Al3AsIn2Sb4 in No. 8 | GGA-PBEsol | conduction-band effective mass 0.05 mₑ
Bi4S3Te3 in No. 8 | r2SCAN+D3(BJ) | conduction-band effective mass 0.24 mₑ
orthorhombic CsPbBr3 in Pnma, -0.5% biaxial strain in the (010) plane | r2SCAN+rVV10 | conduction-band effective mass 0.70 mₑ
Cu3TaS3Te in R3m, +2% uniaxial strain along [1-100] | HSE06 | conduction-band effective mass 1.07 mₑ
CaH6IrNa in No. 131 | TASK (remark: doubtful) | conduction-band effective mass 0.55 mₑ
cuprous cyanide in No. 183, (11-20) in-plane biaxial strain of +2.4%, no out-of-plane cell relaxation | BLYP (remark: doubtful: it relaxed to a cell whose proportions differ from the given one's by over 8%) | conduction-band effective mass 0.50 mₑ
GeHf2O8Sn in No. 119, shear strain of +1.5% between the [110] and [001] directions | r²SCAN | conduction-band effective mass 0.45 mₑ
Al2Mg3O6 in No. 160 | HSE06 | conduction-band effective mass 0.37 mₑ